Calculations on H2SiSr (Pnma, orthorhombic) with HSE06 yield a calculated VBM–CBM gap of 0.13 eV.

With r2SCAN, we obtain for MoS2Te2Zr (P3m1, trigonal) an atomic volume of 26.0 Å3/atom.

With r2SCAN+U, we obtain for BeO6V2 (I4/mmm, tetragonal) a total magnetic moment per atom of 0.00 μB/atom.

Calculations on Ge2KN3 (Cmc2_1, orthorhombic) with r2SCAN yield a density of 4.80 g/cm^3, an E_hull (compound itself excluded from the hull) of -69 meV atom⁻¹ and a cohesive energy per atom of 4.09 eV/atom.

With r2SCAN+U, we obtain for F12Li4Ni3 (P-1, triclinic) an atomic volume of 9.9 Å3/atom.

With r2SCAN+U+rVV10, we obtain for Cl4CoCs (I4_1/a, tetragonal) an atomic volume of 32.6 Å3/atom.

Calculations on CsFeO6Pb2 (P1, triclinic) with a learned potential, which relaxed it where DFT didn't yield a volume after relaxation with a machine-learning potential only of 17.76 Å3/atom, an energy of formation from structural optimisation using only a machine-learning force field of -1.175 eV/atom and an E_hull (ML potential only, no DFT relaxation) of 119 meV atom⁻¹.

In the lab, NaO4Re (I41/a) shows a formation enthalpy of -1057.1 kJ/mol (298 K). Calculations on NaO4Re (Pnma, orthorhombic) with HSE06 yield an E_form of -1.81 eV/atom.

With r2SCAN, we obtain for Ga2RhZn (P4_2/mnm, tetragonal) an atomic volume of 17.2 Å3/atom.

With r2SCAN, we obtain for CuNa2P (Cmcm, orthorhombic) an E_form of -0.47 eV/atom.

Calculations on F7FeKMn (C2/c, monoclinic) with r2SCAN+U yield a highest magnetic moment on any atom of 3.99 μ_B, a Js of 0.00 T and a magnetic energy difference ΔE = E_other − EFM (lowest-energy other order) of -24 meV per magnetic atom.

Experimentally, CsK2Sb (Fm-3m) has a band gap of 1.0 eV (cubic, AlCu2Mn type, p-type). Calculations on CsK2Sb (Fm-3m) with PBE yield a calculated VBM–CBM gap of 0.86 eV.